DFT results

- clean Ru(0001), TiBr4 adsorbed on a full inhibitor layer of (dimethylamino)trimethylsilane (bound by SiMe3(NMe2) → SiC5H14N* + ½ H2; 1.9 per nm²), 1.57 nm² cell: transition-state theory on r2SCAN+rVV10 (remark: not checked against measurements; it binds more strongly between the inhibitors; the adsorbed precursor is ionized, so this holds only at about one per cell; with estimated vibrations) Arrhenius E_des for intact molecular desorption at 400 °C 0.83 eV, base-10 logarithm of the Arrhenius A factor for non-dissociative desorption in s⁻¹ at 400 °C 16.8, log10(k_des/s⁻¹) for molecular desorption at 250 °C 8.7, log10(k_des/s⁻¹) for molecular desorption at 400 °C 10.5, log10(k_des/s⁻¹) for molecular desorption at 550 °C 11.6
- amorphous HfO2 with 6.7 OH per nm², H2O adsorbed on a full inhibitor layer of butanoic acid (bound by nPrCOOH + OH* → C4H7O2* + H2O; 5.0 per nm²), 1.19 nm² cell: transition-state theory on rev-vdW-DF2//r2SCAN+rVV10 (remark: r2SCAN+rVV10 missed its lab check on layers' densities and losses; one patch of a glass that a learned potential made) Arrhenius E_des for intact molecular desorption at 250 °C 0.61 eV, log10(k_des/s⁻¹) for molecular desorption at 150 °C 9.3, log10(k_des/s⁻¹) for molecular desorption at 250 °C 10.7, log10(k_des/s⁻¹) for molecular desorption at 350 °C 11.6, log10(k_des/s⁻¹) for molecular desorption at 450 °C 12.3
- clean W(110), tris(dimethylamino)silane adsorbed on a full inhibitor layer of aniline (bound by aniline → C6H6N* + ½ H2; 2.7 per nm²), less one molecule per cell,, 1.48 nm² cell: transition-state theory on rev-vdW-DF2//r2SCAN+rVV10 (remark: not checked against measurements; with estimated vibrations) Arrhenius E_des for intact molecular desorption at 250 °C 0.82 eV, log10(k_des/s⁻¹) for molecular desorption at 150 °C 8.5, log10(k_des/s⁻¹) for molecular desorption at 250 °C 10.4, log10(k_des/s⁻¹) for molecular desorption at 350 °C 11.7
- bare TiN(100), Mo(CO)6 adsorbed on a full inhibitor layer of trichloro(propyl)silane (bound by Si(nPr)Cl3 → SiC3H7Cl2* + Cl*; 1.7 per nm²), 1.78 nm² cell: transition-state theory on optB88-vdW//r2SCAN+rVV10 (remark: not checked against measurements; with estimated vibrations) Arrhenius E_des for intact molecular desorption at 250 °C 1.15 eV, log10(k_des/s⁻¹) for molecular desorption at 150 °C 5.2, log10(k_des/s⁻¹) for molecular desorption at 250 °C 7.8, log10(k_des/s⁻¹) for molecular desorption at 350 °C 9.6
- NH2-covered SiO2(101) in the α-cristobalite phase with an areal density of 4.9 NH2/nm², tricarbonyl(trimethylenemethane)ruthenium adsorbed, 1.63 nm² cell: transition-state theory on r2SCAN+rVV10 (remark: not checked against measurements; the slab has a lower form; the surface is metastable, as it has a lower form) Arrhenius E_des for intact molecular desorption at 250 °C 0.46 eV, base-10 logarithm of the Arrhenius A factor for non-dissociative desorption in s⁻¹ at 250 °C 16.9, log10(k_des/s⁻¹) for molecular desorption at 150 °C 11.4, log10(k_des/s⁻¹) for molecular desorption at 250 °C 12.5